DFT results

La2MgPtO6 (P2_1/c, monoclinic) by r²SCAN -> density 7.89 g/cm³, energy above competing phases -61 meV/atom, cohesive energy 5.98 eV/atom
Er5Ge3N (P63/mcm) by r²SCAN -> density 9.47 g/cm³, energy above competing phases 12 meV/atom, states at Fermi level 0.10 per eV per atom
Ta5Ga2Si (I4/mcm, tetragonal) by r²SCAN -> density 13.68 g/cm³, energy above competing phases 36 meV/atom, states at Fermi level 0.57 per eV per atom
HoCuAl (P-62m, hexagonal) by r²SCAN -> density 7.61 g/cm³, energy above competing phases -56 meV/atom, states at Fermi level 0.59 per eV per atom
Zr2TiN3 (Immm, orthorhombic) by r²SCAN -> density 6.68 g/cm³, energy above competing phases 64 meV/atom, cohesive energy 6.95 eV/atom, states at Fermi level 0.38 per eV per atom
Y16TiMo15O48 (P-1) by r2SCAN+U -> density 6.19 g/cm³, energy above competing phases 9 meV/atom
inverse perovskite Sc3InN by r²SCAN -> density 4.95 g/cm³, energy above competing phases -113 meV/atom, cohesive energy 5.13 eV/atom, states at Fermi level 0.47 per eV per atom
LiNi6Ga6 (Immm, orthorhombic) by r²SCAN -> density 7.67 g/cm³, energy above competing phases 6 meV/atom, cohesive energy 3.98 eV/atom, states at Fermi level 0.44 per eV per atom